Calculated properties

With binary-encounter-Bethe (BEB) theory on G0W0 levels//ωB97X-D3(BJ), we obtain for gaseous Nb(NMe2) (name: (dimethylamido)niobium) (remark: not checked against measurements) a peak total electron-impact ionization cross section of 16.8 Å² and an electron energy at the peak of the ionization cross section of 62 eV.
With r2SCAN+rVV10//rev-vdW-DF2, we obtain for COOH adsorbed on Mo(110) precovered with 3.6 PF3 per nm² (1.12 nm² cell) (remark: the same calculation in rev-vdW-DF2 missed its lab check on clean surfaces) a formation energy (against H2O(g), CH4(g) and H2(g)) of 0.55 eV and a change in adsorption energy from the clean surface (positive if weaker) of -0.05 eV.